Ru monomer on Cu(100) with a quarter of the first-layer atoms replaced by Sb
functional: RPBE
remark: not checked against measurements; the adatom is metastable, as it's lower once it enters or rearranges the surface; it may sink or react before it hops; the added element's arrangement is assumed
adatom–surface atom exchange barrier, E_ex: 0.043 eV